DFT results

white tin (Sn), (110) surface plane, 10.5 Å slab
functional: DFT-PBEsol
work function: 4.19 eV
experiment: Sn (I41/amd): work function = 4.38 eV (average of many determinations)

CaGeSi (R3m), (11-20) surface, 5.9 Å film
functional: DFT (r2SCAN)
work function: 3.64 eV